Compound; Symmetry; System; Method; Surface energy [J/m²]
ZrNb7; R-3m, #166; (12-32) surface; r2SCAN; 2.32
MgCdTi2O6; R3; (01-12) surface; r2SCAN; 1.19
orthorhombic dimanganese boride; -; (113) surface; r2SCAN; 2.67
BaGdCuTe3; Cmcm, #63; (010) surface; r2SCAN; 0.46